Calculated properties

Mo(110)-(2×1) with 0.5 ML of O in threefold hollow sites, surface Mo atom (bonded to O and 10 Mo, and to O of the adsorbate; 1.1 Å below the adsorbate-free surface's top heavy atom) beside reacted CF3COOH (split into C2F3O2 (on Mo) and H (on Mo)), at a coverage of 0.89/nm²
functional: r2SCAN on r2SCAN+rVV10 geometries
remark: other products may be lower
ground-state partial charge on Mo from Bader analysis: 0.60 e
Bader charge on core-ionised Mo, counting the hole's positive charge: 0.15 e